Formula; Symmetry; Functional; Computed offset of the absorption onset above the band gap [eV]; Direct absorption edge (α = 10 μm⁻¹) [eV]; Direct absorption coefficient at 589 nm [per μm]; Photovoltaic efficiency limit of a 0.5 μm film from direct optical transitions [%]
BiCa4NTe; Cmcm; r²SCAN shifted to the HSE06 gap with spin–orbit coupling; 0.53; 2.33; 7.0; 17.3
ordered NaGaTe0.5Se1.5; C2; r²SCAN+rVV10 shifted to the HSE06 gap; 0.14; 3.63; 0.00; 6.5